Calculated properties

Within HSE06 hybrid DFT, the point defect P_{Hf} in monoclinic HfO2 (total magnetic moment 0 μB for q = +1 and 1 μB for q = 0, metastable configuration at q = +1) (remark: one charge is never the lowest (negative U); such values missed their lab check) is found to have a reorganisation energy λ for q = +1, starting at the q = 0 equilibrium geometry of 2.74 eV.